Calculated properties

compound	system	method	remark	quadrupole coupling C_Q of ¹⁷O [MHz]
amorphous InGaZnO₄	O atom (bonded to 1 In and 2 Ga; 3.90 Å from the defect) at an O vacancy holding two H (charge +2; as one H on metal and a hydroxyl; the missing O was bonded to 3 In and 1 Zn; nearest metals In at 2.0 Å, In at 2.3 Å, In at 2.4 Å, Zn at 2.4 Å and Zn at 3.0 Å)	HSE06 on r2SCAN geometries	such values missed their lab check; a learned potential made the glass	-3.46